| formula | case | method | remark | energy change of the reaction (products minus reactants) [eV] |
|---|---|---|---|---|
| V_O near the interface of orthorhombic HfO2 with its (100) face on amorphous SiO2 | 5.8 Å into the orthorhombic HfO2 from interface 1, total charge 0, reaction: among the atoms of the O vacancy + H2, a step that breaks Hf-H and forms Hf-H and Hf-H | DFT (r2SCAN) | one path at one site in one model; the start was held apart, and is no minimum; not checked against measurements | -0.86 |
| model 3 of the hollow-site C adatom (Si3≡C•) near the polar-face SiO2/4H-SiC interface | 0.5 Å into the amorphous SiO2 from interface 1, the Si face, (0001), of 4H-SiC against SiO2, total charge 0, reaction: C• + H2 → C-H + H | DFT (r2SCAN) | one path at one site in one model; the reactants have a lower arrangement; the products have a lower arrangement; the same calculation in HSE06 missed its lab check | -0.29 |
| a Si dangling bond (backed by three Si) near the interface of HfSiO4 on Si(001) | 0.5 Å into the Si from interface 2, the lower (001) face of Si against HfSiO4, total charge 0, reaction: Si-Cl + H2O → Si-OH + HCl | RPBE | one path at one site in one model; not checked against measurements | 1.18 |
| near-interfacial oxygen vacancy in the SiO2/Si(001) system | 0.0 Å into the Si from interface 1, total charge 0, reaction: Si-Si + NH3 → Si-NH2 + H-Si | RPBE | one path at one site in one model; the bonds that change differ from those named; may include a change elsewhere in the stack; not checked against measurements | 0.77 |